Calculated properties

| compound | system | method | remark | result |
|---|---|---|---|---|
| elementary step CH* -> C* + H* on the Ru(101̄5) surface | - | RPBE//rev-vdW-DF2 | not checked against measurements | reaction energy (each species adsorbed separately) 0.01 eV |
| HCO(a) → CH(a) + O(a) on the Mo(321) facet | - | r2SCAN+rVV10//rev-vdW-DF2 | not checked against measurements | reaction energy (each species adsorbed separately) -1.70 eV |
| α-cristobalite SiO₂(101) with single silanols (one OH per surface Si) at 4.9 per nm² | reaction O-Hf(C5H5)(NMe2)2* + NH3 → O-Hf(C5H5)(NH2)(NMe2)* + HNMe2 (co-reactant's ligand exchange; following O-H* + HfCp(NMe2)3 → O-Hf(C5H5)(NMe2)2* + HNMe2; the grafted Hf is bonded to one O of the surface), cell cross-section 1.63 nm² parallel to the surface | r2SCAN+rVV10 | not checked against measurements; other bonds change too | reaction energy (from the separated reactants to the separated products) 0.14 eV; reaction energy (from the separated reactants to the adsorbed products, before desorption) -0.38 eV; desorption energy of the gaseous product 0.52 eV |